Computed values

- Ag-doped antipolar orthorhombic Pbca ZrO<sub>2</sub> with 6.25% Ag on the cation sites and 4.69% charge-compensating O vacancies on the O sites, unstressed, disorder represented by a single Zr<sub>30</sub>Ag<sub>2</sub>O<sub>61</sub> quasirandom cell: HSE06 on r2SCAN+rVV10 geometries (remark: not checked against measurements) ΔE vs. monoclinic (P2_1/c) 50.5 meV per formula unit
- t-phase HfO<sub>2</sub> (space group P42/nmc) with 9.38 cation% La and 9.38 cation% P, unstressed, disorder represented by a single Hf<sub>26</sub>La<sub>3</sub>P<sub>3</sub>O<sub>64</sub> quasirandom cell: HSE06 on r2SCAN+rVV10 geometries (remark: the same calculation in r2SCAN+rVV10 missed its lab check; the tetragonal cell is distorted, and is tetragonal only on average) ΔE vs. monoclinic (P2_1/c) -78.9 meV per formula unit
- antipolar orthorhombic (Pbca) Hf0.5Zr0.5O2 with Ga on 9.38% of the cation sites and P on 9.38% of the cation sites, stress-free, one quasi-random Hf13Zr13Ga3P3O64 cell: r²SCAN (remark: not checked against measurements) ΔE vs. monoclinic (P2_1/c) 172.4 meV per formula unit
- t-phase ZrO<sub>2</sub> (space group P42/nmc) with 12.5 cation% Al and 6.25 cation% W, unstressed, disorder represented by a single Zr<sub>26</sub>Al<sub>4</sub>W<sub>2</sub>O<sub>64</sub> quasirandom cell: r²SCAN (remark: the same calculation in r2SCAN+rVV10 missed its lab check; the tetragonal cell is distorted, and is tetragonal only on average) ΔE vs. monoclinic (P2_1/c) 2.4 meV per formula unit